Formula & Theory & Remark & Result \\
\hline
(N$_2$)_i in a-InZnO (In:Zn = 1:1) & DD-PBE0 & a learned potential made the glass; not checked against measurements; a lower hop is often missed; one hop doesn't show how mobile it is & standard deviation across sites next to voids of the minimum single-jump diffusion barrier of N$_2$ (q = 0) 0.79 eV \\
an interstitial O2 molecule in amorphous In2O3 & r²SCAN & a learned potential made the glass; not checked against measurements; it may sooner change its charge at most sites; a lower hop is often missed; one hop doesn't show how mobile it is; the sites that gave a value needn't be typical & standard deviation across sites next to voids of the minimum single-jump diffusion barrier of O$_2$ (q = 0) 1.04 eV \\
an interstitial O2 molecule in amorphous In-Ga-Zn oxide (In:Ga:Zn = 1:1:2) & r²SCAN & a learned potential made the glass; not checked against measurements; it may sooner change its charge at most sites; a lower hop is often missed; one hop doesn't show how mobile it is; the sites that gave a value needn't be typical & standard deviation across sites next to voids of the minimum single-jump diffusion barrier of O$_2$ (q = 0) 0.42 eV \\
molecular N$_2$ trapped interstitially in an amorphous In/Ga/Zn oxide, In:Ga:Zn = 3:1:1 & HSE06 & a learned potential made the glass; not checked against measurements; a lower hop is often missed; one hop doesn't show how mobile it is & standard deviation across sites next to voids of the minimum single-jump diffusion barrier of N$_2$ (q = 0) 0.74 eV \\